MAX-phase GaTa$_2$C by DFT (PBEsol) -> E$_f$ -0.59 eV/atom
VFe4 (space group I4/mmm) by DFT (PBEsol) (remark: doubtful) -> E$_f$ -0.08 eV/atom
CuMnCa$_3$O$_5$ (space group Imm2, #44) by MS1 -> E$_f$ -2.35 eV/atom
Ti$_6$C$_3$N$_2$ (space group C2/m, #12) by PET-OMAD-S (machine-learned potential) -> E$_f$ -1.36 eV/atom
MgZn$_2$BaSi$_2$O$_8$ (space group P-3, #147) by r2SCAN meta-GGA -> E$_f$ -2.74 eV/atom
SnCd$_2$LaGe (space group I4mm, #107) by HSE06 hybrid DFT -> E$_f$ -0.42 eV/atom
In$_4$AuNiCa$_2$ (space group Amm2, #38) by optB88-vdW (remark: doubtful: it includes the strain energy of another functional's geometry) -> E$_f$ -0.48 eV/atom
In2Sb2S3Se3 (space group R3m) by rVV10 -> E$_f$ -0.41 eV/atom
RuAsO$_4$ (space group I4$_1$md, #109) by DFT (PBEsol) -> E$_f$ -1.12 eV/atom
Zn$_3$Au$_2$CuLa$_3$Mg$_3$ (space group Imm2, #44) by r2SCAN meta-GGA -> E$_f$ -0.44 eV/atom
Hf$_2$Si$_3$C$_5$ (space group Imm2, #44) by HSE06 hybrid DFT (remark: doubtful: it includes the strain energy of another functional's geometry) -> E$_f$ -0.18 eV/atom
Ta$_2$Pb$_4$O$_9$ (space group P6$_3$/m, #176) by DFT-LDA (remark: doubtful: it includes the strain energy of another functional's geometry) -> E$_f$ -2.22 eV/atom
Al$_2$ScYN$_4$ (space group P4/mmm, #123) by DFT (PBEsol) -> E$_f$ -1.29 eV/atom
V$_6$Pb$_2$BaO$_{18}$ (space group C2, #5) by MS2 (remark: doubtful: it includes the strain energy of another functional's geometry) -> E$_f$ -2.33 eV/atom
NiAlAs (space group F-43m) by DFT (PBEsol) -> E$_f$ -0.46 eV/atom
stannite ZnCu$_2$GeTe$_4$ by MS2 (remark: doubtful: it includes the strain energy of another functional's geometry) -> E$_f$ -0.14 eV/atom